Within TASK, an O vacancy with 2 La in place of 2 Hf beside it near the interface of amorphous HfO2 on amorphous InGaZnO4 (5.7 Å into the amorphous HfO2 from interface 1) (remark: one site in one model; shallow levels aren't counted) is found to have a stable charge with the Fermi level at the VBM of amorphous InGaZnO4 of 2 e and a stable charge with the Fermi level at the CBM of amorphous InGaZnO4 of 0.00 e.
carbon on the oxygen site near the interface of a-SiO2 on a-InGaZnO4 (distance from interface 1 into the amorphous SiO2: 1.2 Å) was studied in HISS (remark: one site in one model; shallow levels aren't counted; includes a wider rearrangement of the stack; its depth differs with its charge), where its stable charge with the Fermi level at the VBM of amorphous InGaZnO4 equals 6 e and its stable charge with the Fermi level at the CBM of amorphous InGaZnO4 equals 2 e.